DFT results

PBEsol run on RhCo3Ni2 (Amm2), +2.4% biaxial strain in the (001) plane, other dimensions held finished: DOS near EF (about ±0.2 eV) = 0.922 states/eV per atom, spin polarisation in the vicinity of the Fermi level = -62.39 %, largest atomic spin magnetic moment = 1.827 μ_B, strain energy Es = 19.65 meV atom⁻¹, half-trace of the in-plane stress tensor (compression negative) = 11.58 GPa
PBEsol run on AlPt₃CuTi (Amm2), lattice fixed to that of TiCuAg₃Al finished: DOS near EF (about ±0.2 eV) = 0.595 states/eV per atom
TM run on VCo3 (Pm-3m), +1.6% biaxial strain in the (001) plane finished: DOS near EF (about ±0.2 eV) = 0.744 states/eV per atom, average electron speed at the Fermi level = 2.823 10⁵ m/s, strain energy Es = 7.790 meV atom⁻¹, half-trace of the in-plane stress tensor (compression negative) = 6.901 GPa
rev-vdW-DF2 run on ZrMoS4 (C2/m) finished: DOS near EF (about ±0.2 eV) = 0.616 states/eV per atom, Hill-averaged shear modulus GH = 32.35 GPa, isotropic Young's modulus in the Voigt–Reuss–Hill (VRH) scheme = 78.15 GPa, Hill-averaged Poisson ratio = 0.208
PBEsol+SOC run on InCo₂MnN (P4/mmm) finished: DOS near EF (about ±0.2 eV) = 1.199 states/eV per atom, largest atomic spin magnetic moment = 1.423 μ_B, largest magnitude of the atomic orbital moment μL = 0.040 μ_B
r2SCAN run on Zr₂In₂Se₃S₃ (Pm), biaxial ε∥ = +1%, (001) plane finished: DOS near EF (about ±0.2 eV) = 0.546 states/eV per atom, strain energy Es = 1.386 meV atom⁻¹, half-trace of the in-plane stress tensor (compression negative) = 0.673 GPa
HSEsol run on Sc₄CAs₂ (I4/mmm) finished: DOS near EF (about ±0.2 eV) = 0.638 states/eV per atom
r2SCAN run on Ni₄CoY₂Ge₃ (P-4m2) finished: DOS near EF (about ±0.2 eV) = 0.643 states/eV per atom, spin polarisation in the vicinity of the Fermi level = -14.45 %, largest atomic spin magnetic moment = 1.961 μ_B
AM05 run on Ti2Te3 (R-3) finished: DOS near EF (about ±0.2 eV) = 0.689 states/eV per atom
r2SCAN run on Al5MoRh4 (P4/mmm), on the lattice of Ti5MoRh4 finished: DOS near EF (about ±0.2 eV) = 0.466 states/eV per atom, spin polarisation in the vicinity of the Fermi level = 19.32 %, Hill-averaged shear modulus GH = 53.93 GPa, isotropic Young's modulus in the Voigt–Reuss–Hill (VRH) scheme = 142.0 GPa, C11 = 149.6 GPa, C12 = 121.5 GPa
MN15-L run on B11 TiAu (P4/nmm) finished: DOS near EF (about ±0.2 eV) = 0.496 states/eV per atom, average electron speed at the Fermi level = 4.461 10⁵ m/s
PBEsol run on Ni3Sn4 (C2/m), -1.2% uniaxial strain along [100] (remark: doubtful: the average over energy may be far from the value at the Fermi level itself, and can even change the other way) finished: DOS near EF (about ±0.2 eV) = 0.402 states/eV per atom